First-principles data

formula & method & remark & base-10 logarithm of the forward reaction rate constant in s⁻¹ at 200 °C & base-10 logarithm of the forward reaction rate constant in s⁻¹ at 300 °C & base-10 logarithm of the forward reaction rate constant in s⁻¹ at 400 °C & log10 of the reverse rate constant in s⁻¹ at 300 °C, per site at unit coverages \\
\hline
surface reaction SiH2Cl_ads → SiHCl_ads + H_ads on single-crystal Cu(111) & harmonic transition-state theory on rev-vdW-DF2 & this method missed its lab check on barriers & 10.7 & 11.2 & 11.6 & 11.4 \\